Simulation summary

compound  space group  system  method  remark  result  measured
corundum (Al<sub>2</sub>O<sub>3</sub>)  -  iridium at the aluminum position (Ir<sub>Al</sub>), minimum-energy configuration at every charge state  DD-r2SCAN  not checked against measurements  transition level above valence band (+2/+1) 1.90 eV; pressure coefficient of the transition level's height above the valence band (+2/+1) -7 meV/GPa; pressure coefficient of the transition level's depth below the conduction band (+2/+1) 58 meV/GPa  -
wurtzite CdSe  P6<sub>3</sub>mc, #186  carbon interstitial (C<sub>i</sub>)  r2SCAN+rVV10 with HSE06 band edges  a lower state may be missing; spin-orbit coupling matters here, and is left out  transition level above valence band (+1/0) 1.00 eV; transition level below conduction band (+1/0) 0.58 eV  -
AlAs  -  vacancy on the arsenic sublattice (V<sub>As</sub>), minimum-energy configuration at every charge state  hybrid DFT (HSE06)  not checked against measurements  transition level above valence band (+1/-1) 1.28 eV; pressure coefficient of the transition level's height above the valence band (+1/-1) -43 meV/GPa; pressure coefficient of the transition level's depth below the conduction band (+1/-1) 21 meV/GPa  -
monoclinic indium gallium zinc oxide (InGaZnO4)  P2/m  technetium-for-gallium substitution, no cation disorder, net spin moment per supercell 3 μB in charge state +1 and 4 μB in charge state 0  DD-r2SCAN  -  transition level above valence band (+1/0) 3.10 eV; transition level below conduction band (+1/0) 0.98 eV  -
an adatom of P on free-standing monolayer 2H-WSe2  -  -  hybrid DFT (HSE06)  the same atoms are lower as another defect; such values missed their lab check  transition level above valence band (+1/0) 0.22 eV; transition level below conduction band (+1/0) 1.86 eV; transition level relative to the vacuum level (+1/0) -5.25 eV; transition level above valence band (0/-1) 1.76 eV; transition level below conduction band (0/-1) 0.31 eV; transition level relative to the vacuum level (0/-1) -3.71 eV  -
sinoite (Si<sub>2</sub>ON<sub>2</sub>)  -  antimony at the silicon position (Sb<sub>Si</sub>)  r2SCAN with HSE06 band edges + a polaron self-interaction correction  a charge may not be stable; the host's gap may be too narrow; this method missed its lab check  transition level above valence band (0/-1) 3.56 eV; transition level below conduction band (0/-1) 3.05 eV  -
B-Nb<sub>2</sub>O<sub>5</sub>  -  chlorine interstitial (Cl<sub>i</sub>)  hybrid DFT (HSE06)  a lower state may be missing; an unsure finite-size correction; the host's gap is unsure; this method missed its lab check  transition level above valence band (+5/+1) 1.47 eV; transition level below conduction band (+5/+1) 2.70 eV  -
HfZrO4  Pc  Co on Hf's site, an ordered alloy, in its lowest form at each charge  DD-r2SCAN  not checked against measurements  transition level above valence band (-1/-2) 2.35 eV; pressure coefficient of the transition level's height above the valence band (-1/-2) 23 meV/GPa; pressure coefficient of the transition level's depth below the conduction band (-1/-2) -9 meV/GPa  -
beta-SiC  -  boron at the silicon position (B<sub>Si</sub>), minimum-energy configuration at every charge state  hybrid DFT (HSE06)  not checked against measurements  transition level above valence band (0/-1) 0.38 eV; pressure coefficient of the transition level's height above the valence band (0/-1) -13 meV/GPa; pressure coefficient of the transition level's depth below the conduction band (0/-1) 10 meV/GPa  SiC (3C, F-43m): defect level above the valence band 0.73 eV (for B, acceptor, deep level)
beta-Si<sub>3</sub>N<sub>4</sub>  P6<sub>3</sub>/m, #176  vacancy-silicon pair (V<sub>N</sub>–Si<sub>N</sub>), minimum-energy configuration at every charge state  hybrid DFT (HSE06)  its two charges lie on unlike sites or axes; not checked against measurements  transition level above valence band (0/-2) 3.62 eV; pressure coefficient of the transition level's height above the valence band (0/-2) -4 meV/GPa; pressure coefficient of the transition level's depth below the conduction band (0/-2) 17 meV/GPa  -
Al<sub>7</sub>BN<sub>8</sub>  Cm, #8  carbon at the boron position (C<sub>B</sub>), alloy with an ordered atomic arrangement  G₀W₀@r2SCAN + r2SCAN relaxation energies  the host's gap may be too narrow; not converged with the cell's size; not checked against measurements  transition level above valence band (+1/0) 3.48 eV; transition level above valence band (0/-1) 4.24 eV  -
C_S in free-standing monolayer 1T-HfS<sub>2</sub>  -  -  r2SCAN+rVV10  such values missed their lab check  transition level above valence band (+2/+1) -0.04 eV; transition level below conduction band (+2/+1) 1.66 eV; transition level relative to the vacuum level (+2/+1) -6.74 eV  -
InAl<sub>7</sub>N<sub>8</sub>  Cm, #8  boron at the indium position (B<sub>In</sub>), alloy with an ordered atomic arrangement  r2SCAN with HSE06 band edges + a polaron self-interaction correction  may be too deep; a charge may not be stable; the host's gap may be too narrow  transition level above valence band (+1/0) 0.07 eV; transition level below conduction band (+1/0) 4.46 eV  -
Sb_W in free-standing monolayer 2H-WS<sub>2</sub>  -  -  r2SCAN+rVV10  such values missed their lab check  transition level above valence band (+1/0) -0.02 eV; transition level below conduction band (+1/0) 1.99 eV; transition level relative to the vacuum level (+1/0) -5.97 eV; transition level above valence band (0/-1) 0.93 eV; transition level below conduction band (0/-1) 1.05 eV; transition level relative to the vacuum level (0/-1) -5.02 eV  -
alpha-quartz SiO<sub>2</sub>  -  magnesium at the silicon position (Mg<sub>Si</sub>), minimum-energy configuration at every charge state  HSEsol  not checked against measurements  transition level above valence band (-1/-2) 2.97 eV; pressure coefficient of the transition level's height above the valence band (-1/-2) 13 meV/GPa; pressure coefficient of the transition level's depth below the conduction band (-1/-2) 91 meV/GPa  -
In_Mo in free-standing monolayer 2H-MoS<sub>2</sub>  -  -  dielectric-dependent range-separated hybrid r2SCAN  such values missed their lab check  transition level above valence band (-1/-2) 2.58 eV; transition level below conduction band (-1/-2) 0.17 eV; transition level relative to the vacuum level (-1/-2) -4.08 eV  -
rhombohedral YOF  R-3m, #166  zirconium at the yttrium position (Zr<sub>Y</sub>)  r2SCAN with HSE06 band edges  less sure for a partly filled d or f shell; the host's gap may be too narrow; this method missed its lab check  transition level above valence band (+1/0) 5.52 eV; transition level below conduction band (+1/0) 1.12 eV  -
S_Zr in free-standing monolayer 1T-ZrS<sub>2</sub>  -  -  r2SCAN+rVV10 + SOC  an unsure charge correction; such values missed their lab check  transition level above valence band (+2/0) -0.17 eV; transition level below conduction band (+2/0) 1.67 eV; transition level relative to the vacuum level (+2/0) -6.93 eV  -
baddeleyite-type HfO<sub>2</sub>  -  tellurium at the oxygen position (Te<sub>O</sub>), at the O site with 4 Hf neighbors (average distance 2.20 Å), spin moment 0 μB in the +6 charge state and 1 μB in the +5 charge state  HISS  it has rearranged away from the named sites; one charge is never the lowest (negative U); an unsure charge correction; this method missed its lab check  transition level above valence band (+6/+5) 1.72 eV; transition level below conduction band (+6/+5) 4.85 eV  -
Na adatom on free-standing monolayer InSe  -  -  hybrid DFT (HSE06)  a shallow level, mostly set by the cell's size; depends on the cell's size; such values missed their lab check  transition level above valence band (+1/0) 1.89 eV; transition level below conduction band (+1/0) 0.37 eV; transition level relative to the vacuum level (+1/0) -4.54 eV  -
A-La<sub>2</sub>O<sub>3</sub>  -  molybdenum at the lanthanum position (Mo<sub>La</sub>)  DD-RSH-CAM  less sure for a partly filled d or f shell; r2SCAN misplaces the host's 4f levels; a charge may not be stable; the host's gap may be too wide  transition level above valence band (-2/-3) 6.16 eV; transition level below conduction band (-2/-3) 0.12 eV  -
N_S point defect in 1L Janus WSSe (2H), free-standing  -  -  rev-vdW-DF2  such values missed their lab check  transition level above valence band (+1/0) -0.14 eV; transition level below conduction band (+1/0) 1.88 eV; transition level relative to the vacuum level (+1/0) -5.78 eV; transition level above valence band (0/-1) 0.80 eV; transition level below conduction band (0/-1) 0.94 eV; transition level relative to the vacuum level (0/-1) -4.84 eV  -
GaN  -  vacancy-boron pair (V<sub>Ga</sub>–B<sub>Ga</sub>), total magnetization (μB): 1 for q = -2, 0 for q = -3  DD-r2SCAN  -  transition level above valence band (-2/-3) 2.58 eV; transition level below conduction band (-2/-3) 1.11 eV  -
Si  -  niobium interstitial (Nb<sub>i</sub>), total magnetization (μB): 1 for q = 0, 0 for q = -1  hybrid DFT (HSE06)  -  transition level above valence band (0/-1) 0.95 eV; transition level below conduction band (0/-1) 0.18 eV  Si (Fd-3m): defect level below the conduction band 0.28 eV (single crystal, for Nb, acceptor, interstitial, DLTS)